* SnInO₃ [P-31m, trigonal], temperature: 300, mass of: Sn, mass: 28.1: Boltzmann equation in r²SCAN, with Sn's mass set to 28.1 relative coherence contribution to the lattice thermal conductivity at room temperature (BTE, r2SCAN, one element's mass changed) 1.32 %, Γ_4ph/Γ_total of heat-carrying phonons at room temperature (r2SCAN, BTE, mass of one element changed) 5.2 %, mean free path Λ50 at which the normalized cumulative κ_lat reaches 0.5 (r²SCAN BTE, one element's mass modified, T = 300 K) 229.6 nm, BTE-calculated LTC along the a axis at room temperature using r2SCAN with one element assigned a different mass 24.22 W/mK, b-axis lattice thermal conductivity at room temperature (BTE, r2SCAN) with the atomic mass of one element changed 24.22 W/mK, r²SCAN Boltzmann transport lattice thermal conductivity κ_lat along c at room temperature with an artificial mass for one element 9.91 W/mK
* sodium tellurite (Na₂TeO₃) [P2₁/c, monoclinic], temperature: 300, mass of: Na, mass: 87.6: Boltzmann equation in r²SCAN, with Na's mass set to 87.6 relative coherence contribution to the lattice thermal conductivity at room temperature (BTE, r2SCAN, one element's mass changed) 19.79 %, Γ_4ph/Γ_total of heat-carrying phonons at room temperature (r2SCAN, BTE, mass of one element changed) 18.7 %, mean free path Λ50 at which the normalized cumulative κ_lat reaches 0.5 (r²SCAN BTE, one element's mass modified, T = 300 K) 17.2 nm, BTE-calculated LTC along the a axis at room temperature using r2SCAN with one element assigned a different mass 1.36 W/mK, b-axis lattice thermal conductivity at room temperature (BTE, r2SCAN) with the atomic mass of one element changed 1.39 W/mK, r²SCAN Boltzmann transport lattice thermal conductivity κ_lat along c at room temperature with an artificial mass for one element 1.35 W/mK
* AlCuGeTe₄ [I-4, tetragonal], temperature: 300, mass of: Cu, mass: 200.6: Boltzmann equation in r²SCAN, with Cu's mass set to 200.6 relative coherence contribution to the lattice thermal conductivity at room temperature (BTE, r2SCAN, one element's mass changed) 1.22 %, Γ_4ph/Γ_total of heat-carrying phonons at room temperature (r2SCAN, BTE, mass of one element changed) 7.7 %, mean free path Λ50 at which the normalized cumulative κ_lat reaches 0.5 (r²SCAN BTE, one element's mass modified, T = 300 K) 115.6 nm, BTE-calculated LTC along the a axis at room temperature using r2SCAN with one element assigned a different mass 3.27 W/mK, b-axis lattice thermal conductivity at room temperature (BTE, r2SCAN) with the atomic mass of one element changed 3.27 W/mK, r²SCAN Boltzmann transport lattice thermal conductivity κ_lat along c at room temperature with an artificial mass for one element 3.04 W/mK
* Be₂MgSe₃ [Cc, monoclinic], temperature: 300, mass of: Be, mass: 65.4: Boltzmann equation in r²SCAN+rVV10, with Be's mass set to 65.4 relative coherence contribution to the lattice thermal conductivity at room temperature (BTE, r2SCAN, one element's mass changed) 1.63 %, Γ_4ph/Γ_total of heat-carrying phonons at room temperature (r2SCAN, BTE, mass of one element changed) 7.0 %, mean free path Λ50 at which the normalized cumulative κ_lat reaches 0.5 (r²SCAN BTE, one element's mass modified, T = 300 K) 98.5 nm, BTE-calculated LTC along the a axis at room temperature using r2SCAN with one element assigned a different mass 12.18 W/mK, b-axis lattice thermal conductivity at room temperature (BTE, r2SCAN) with the atomic mass of one element changed 11.97 W/mK, r²SCAN Boltzmann transport lattice thermal conductivity κ_lat along c at room temperature with an artificial mass for one element 12.13 W/mK
* CaFe2O4-type La₂BaO₄, temperature: 300, mass of: Ba, mass: 40.0: Boltzmann equation in r²SCAN, with Ba's mass set to 40 relative coherence contribution to the lattice thermal conductivity at room temperature (BTE, r2SCAN, one element's mass changed) 22.78 %, Γ_4ph/Γ_total of heat-carrying phonons at room temperature (r2SCAN, BTE, mass of one element changed) 15.6 %, mean free path Λ50 at which the normalized cumulative κ_lat reaches 0.5 (r²SCAN BTE, one element's mass modified, T = 300 K) 12.3 nm, BTE-calculated LTC along the a axis at room temperature using r2SCAN with one element assigned a different mass 1.49 W/mK, b-axis lattice thermal conductivity at room temperature (BTE, r2SCAN) with the atomic mass of one element changed 3.14 W/mK, r²SCAN Boltzmann transport lattice thermal conductivity κ_lat along c at room temperature with an artificial mass for one element 1.43 W/mK
* TaLiTeO₆ [R3, rhombohedral], temperature: 300, mass of: Li, mass: 137.0: Boltzmann equation in r²SCAN, with Li's mass set to 137 relative coherence contribution to the lattice thermal conductivity at room temperature (BTE, r2SCAN, one element's mass changed) 4.68 %, Γ_4ph/Γ_total of heat-carrying phonons at room temperature (r2SCAN, BTE, mass of one element changed) 11.6 %, mean free path Λ50 at which the normalized cumulative κ_lat reaches 0.5 (r²SCAN BTE, one element's mass modified, T = 300 K) 11.2 nm, BTE-calculated LTC along the a axis at room temperature using r2SCAN with one element assigned a different mass 5.46 W/mK, b-axis lattice thermal conductivity at room temperature (BTE, r2SCAN) with the atomic mass of one element changed 5.46 W/mK, r²SCAN Boltzmann transport lattice thermal conductivity κ_lat along c at room temperature with an artificial mass for one element 7.02 W/mK
* BiGa2Se4 [P4/nnc], temperature: 300, mass of: Se, mass: 32.1: Boltzmann equation in r²SCAN+rVV10, with Se's mass set to 32.1 relative coherence contribution to the lattice thermal conductivity at room temperature (BTE, r2SCAN, one element's mass changed) 4.40 %, Γ_4ph/Γ_total of heat-carrying phonons at room temperature (r2SCAN, BTE, mass of one element changed) 5.8 %, mean free path Λ50 at which the normalized cumulative κ_lat reaches 0.5 (r²SCAN BTE, one element's mass modified, T = 300 K) 57.5 nm, BTE-calculated LTC along the a axis at room temperature using r2SCAN with one element assigned a different mass 2.70 W/mK, b-axis lattice thermal conductivity at room temperature (BTE, r2SCAN) with the atomic mass of one element changed 2.70 W/mK, r²SCAN Boltzmann transport lattice thermal conductivity κ_lat along c at room temperature with an artificial mass for one element 5.75 W/mK
* LiNbO3-type magnesium titanate, temperature: 300, mass of: Ti, mass: 92.9: Boltzmann equation in r²SCAN, with Ti's mass set to 92.9 relative coherence contribution to the lattice thermal conductivity at room temperature (BTE, r2SCAN, one element's mass changed) 3.00 %, Γ_4ph/Γ_total of heat-carrying phonons at room temperature (r2SCAN, BTE, mass of one element changed) 4.0 %, mean free path Λ50 at which the normalized cumulative κ_lat reaches 0.5 (r²SCAN BTE, one element's mass modified, T = 300 K) 54.9 nm, BTE-calculated LTC along the a axis at room temperature using r2SCAN with one element assigned a different mass 11.15 W/mK, b-axis lattice thermal conductivity at room temperature (BTE, r2SCAN) with the atomic mass of one element changed 11.15 W/mK, r²SCAN Boltzmann transport lattice thermal conductivity κ_lat along c at room temperature with an artificial mass for one element 11.58 W/mK